When tetragonal RhPtAl$_{2}$ in P4/mmm, #123 is calculated with LDA (VWN), the DOS near E$_{F}$ (about ±0.2 eV) is 0.412 states/eV per atom and the average band velocity magnitude at E$_{F}$ is 5.818 10⁵ m/s.
We ran DFT-LDA on orthorhombic Na$_{3}$SbAs$_{2}$Cl$_{2}$ in Fmm2, #42 (at 6 GPa) (remark: doubtful) and found that its DOS near E$_{F}$ (about ±0.2 eV) is 0.326 states/eV per atom.
We ran DFT (PBE) on tetragonal MnFe$_{4}$Pd$_{2}$Ni$_{3}$ in P4mm, #99 (+0.75% uniaxial strain along [100]) and found that its DOS near E$_{F}$ (about ±0.2 eV) is 0.793 states/eV per atom, its spin polarization near the Fermi level is -56.25 %, its maximum site-projected spin moment is 3.529 Bohr magnetons, its strain energy E$_{s}$ is 0.422 meV/atom and its σ (uniaxial, tension positive) is 1.468 GPa.
When rhombohedral Pb$_{2}$GeSi in R3m, #160 (on the lattice of Sn2GeSi) is calculated with DFT (PBE) (remark: doubtful), the DOS near E$_{F}$ (about ±0.2 eV) is 0.094 states/eV per atom.
When monoclinic SrCaCo$_{4}$As$_{4}$ in C2/m, #12 is calculated with DFT (PBEsol), the DOS near E$_{F}$ (about ±0.2 eV) is 0.621 states/eV per atom, the spin polarization near the Fermi level is 17.15 % and the maximum site-projected spin moment is 0.623 Bohr magnetons.
We ran PW91 on hexagonal YP$_{2}$ in P6/mmm, #191 and found that its DOS near E$_{F}$ (about ±0.2 eV) is 0.401 states/eV per atom and its average band velocity magnitude at E$_{F}$ is 9.442 10⁵ m/s.
We ran optB88-vdW on monoclinic TaPt$_{2}$Te$_{6}$ in C2/m, #12 and found that its DOS near E$_{F}$ (about ±0.2 eV) is 0.533 states/eV per atom.
When Co3Au3Sn2 in R-3m is calculated with r²SCAN+rVV10, the DOS near E$_{F}$ (about ±0.2 eV) is 0.520 states/eV per atom, the spin polarization near the Fermi level is -48.02 % and the maximum site-projected spin moment is 1.965 Bohr magnetons.
We ran rVV10 on SnZn3Te4 in P4/mmm (remark: doubtful) and found that its DOS near E$_{F}$ (about ±0.2 eV) is 0.349 states/eV per atom.
When orthorhombic HFeS$_{2}$ in Pnnm, #58 is calculated with DFT-LDA, the DOS near E$_{F}$ (about ±0.2 eV) is 0.620 states/eV per atom, the spin polarization near the Fermi level is 14.24 % and the maximum site-projected spin moment is 0.435 Bohr magnetons.
When hexagonal TaWCo$_{6}$ in P-6m2, #187 (+2.4% uniaxial strain along [11-20]) is calculated with optB88-vdW, the DOS near E$_{F}$ (about ±0.2 eV) is 1.028 states/eV per atom, the strain energy E$_{s}$ is 6.629 meV/atom and the σ (uniaxial, tension positive) is 7.326 GPa.
We ran DFT (r2SCAN) on NbWS2Se2 in P3m1 (-2.4% biaxial strain in the (0001) plane) and found that its DOS near E$_{F}$ (about ±0.2 eV) is 0.429 states/eV per atom.
When tetragonal NbCrN$_{2}$ in P4/mmm, #123 (+3% uniaxial strain along [100]) is calculated with DFT (r2SCAN), the DOS near E$_{F}$ (about ±0.2 eV) is 0.457 states/eV per atom, the average band velocity magnitude at E$_{F}$ is 5.767 10⁵ m/s, the spin polarization near the Fermi level is 17.52 % and the maximum site-projected spin moment is 2.906 Bohr magnetons.
When 3R-calcium disilicide is calculated with DFT (r2SCAN), the DOS near E$_{F}$ (about ±0.2 eV) is 0.187 states/eV per atom and the average band velocity magnitude at E$_{F}$ is 4.010 10⁵ m/s.
When WMo4As4P in Cm (+0.8% biaxial strain in the (001) plane) is calculated with DFT (PBEsol), the DOS near E$_{F}$ (about ±0.2 eV) is 0.446 states/eV per atom, the strain energy E$_{s}$ is 2.582 meV/atom and the average in-plane stress (σ$_{xx}$ + σ$_{yy}$)/2 (tensile > 0) is 3.386 GPa.
When monoclinic Pt$_{3}$PdSi$_{4}$ in Pm, #6 (+2.25% biaxial strain in the (010) plane) is calculated with DFT (r2SCAN), the DOS near E$_{F}$ (about ±0.2 eV) is 0.236 states/eV per atom.
When tetragonal Sn$_{2}$GeC in P-4m2, #115 (+1% biaxial strain in the (001) plane) is calculated with rSCAN (remark: doubtful), the DOS near E$_{F}$ (about ±0.2 eV) is 0.086 states/eV per atom.
When rocksalt titanium carbide in Fm-3m, #225 (+2% uniaxial strain along [001]) is calculated with DFT (r2SCAN), the DOS near E$_{F}$ (about ±0.2 eV) is 0.129 states/eV per atom, the strain energy E$_{s}$ is 5.477 meV/atom and the σ (uniaxial, tension positive) is 8.508 GPa.
We ran TPSS on orthorhombic AgNS$_{2}$ in Imm2, #44 and found that its DOS near E$_{F}$ (about ±0.2 eV) is 0.397 states/eV per atom and its average band velocity magnitude at E$_{F}$ is 5.090 10⁵ m/s.
We ran DFT (r2SCAN) on ZrTi2N3 in Immm and found that its DOS near E$_{F}$ (about ±0.2 eV) is 0.411 states/eV per atom.
When orthorhombic Pt$_{3}$Zn$_{3}$AlSn in Amm2, #38 (at 12 GPa) is calculated with DFT (PBE), the DOS near E$_{F}$ (about ±0.2 eV) is 0.282 states/eV per atom.
Experiment gives Cu (Fm-3m) a shear modulus of 48.3 GPa (fcc), a Young's modulus of 129.8 GPa (isotropic), a C11 of 168 GPa (fcc, single crystal, 298 K) and a C12 of 121.4 GPa (fcc). We ran DFT (PBEsol) on face-centered cubic copper and found that its DOS near E$_{F}$ (about ±0.2 eV) is 0.296 states/eV per atom, its average band velocity magnitude at E$_{F}$ is 10.98 10⁵ m/s, its VRH shear modulus G is 58.95 GPa, its Young's modulus (Voigt–Reuss–Hill average) is 158.2 GPa, its single-crystal elastic constant C11 is 206.2 GPa and its single-crystal elastic constant C12 is 146.1 GPa.
When orthorhombic CrNbS$_{4}$ in Cmmm, #65 is calculated with DFT (PBEsol), the DOS near E$_{F}$ (about ±0.2 eV) is 0.508 states/eV per atom, the spin polarization near the Fermi level is 23.85 % and the maximum site-projected spin moment is 2.234 Bohr magnetons.
When rhombohedral TaSiC$_{2}$ in R3m, #160 is calculated with DFT (PBE), the DOS near E$_{F}$ (about ±0.2 eV) is 0.388 states/eV per atom and the average band velocity magnitude at E$_{F}$ is 3.654 10⁵ m/s.
When monoclinic Ni$_{4}$GeSi$_{3}$ in Pm, #6 is calculated with DFT-LDA, the DOS near E$_{F}$ (about ±0.2 eV) is 0.260 states/eV per atom.
We ran DFT (PBE) on TaNbS5 in I4mm and found that its DOS near E$_{F}$ (about ±0.2 eV) is 0.447 states/eV per atom.
We ran DFT (r2SCAN) on rhombohedral RuMoN$_{2}$ in R-3m, #166 and found that its DOS near E$_{F}$ (about ±0.2 eV) is 0.725 states/eV per atom and its average band velocity magnitude at E$_{F}$ is 4.419 10⁵ m/s.
When Li6CoBi2 in P-62m is calculated with DFT (PBEsol) (remark: doubtful), the DOS near E$_{F}$ (about ±0.2 eV) is 0.636 states/eV per atom.
When Cu7Zn in P2/m (-2% uniaxial strain along [100]) is calculated with DFT (PBEsol), the DOS near E$_{F}$ (about ±0.2 eV) is 0.323 states/eV per atom and the σ (uniaxial, tension positive) is -3.095 GPa.
When SnPtS2Te2 in P2/m (-0.75% biaxial strain in the (001) plane) is calculated with optB86b-vdW, the DOS near E$_{F}$ (about ±0.2 eV) is 0.247 states/eV per atom.
We ran DFT (PBEsol) on monoclinic NaLiMo$_{2}$O$_{4}$ in C2/m, #12 (-0.8% biaxial strain in the (100) plane) (remark: doubtful) and found that its DOS near E$_{F}$ (about ±0.2 eV) is 0.110 states/eV per atom.
We ran DFT (PBE) on C15 LaNi2 in Fd-3m and found that its DOS near E$_{F}$ (about ±0.2 eV) is 0.584 states/eV per atom.